Computed values

r2SCAN+rVV10 run on monoclinic (P21/c) Hf0.5Zr0.5O2 with Ce on 12.5% of the cation sites, clamped to the polar phase's (001) plane at -2% biaxial strain, in its own lowest orientation, one quasi-random Hf14Zr14Ce4O64 cell (remark: not checked against measurements; the monoclinic phase is strongly distorted) finished: computed VBM–CBM gap (counting any defect levels) = 2.56 eV